Simulation summary

r²SCAN+rVV10 with HSE06 band edges predicts that tetragonal Fe2B(101)/orthorhombic MgSiN2(100) (remark: this method failed a lab check: a barrier's change between two metals on one substrate) has an electron injection barrier of 2.98 eV and a hole injection barrier of 2.61 eV.

r²SCAN with HSE06 band edges predicts that the ScGe/Si(111) metal-semiconductor junction has an electron injection barrier of 0.25 eV and a hole injection barrier of 0.87 eV.